DFT results

[GGA-PBE] Sc2ZrO5 (space group No. 36): formation energy per atom = -3.59 eV per atom
[GGA-PBEsol] YCoO3 (space group R-3c): formation energy per atom = -2.34 eV per atom
[GGA-PBEsol] Mn2OSe (space group No. 166) (remark: doubtful): formation energy per atom = -0.68 eV per atom
[GGA-PBE] Hf3MoN4 (space group No. 65) (remark: doubtful: it includes the strain energy of another functional's geometry): formation energy per atom = -1.54 eV per atom